Mn2CrF6 (space group P42/mnm, tetragonal) by r2SCAN+U -> E_above_hull 25 meV/atom, theoretical density 3.92 g/cc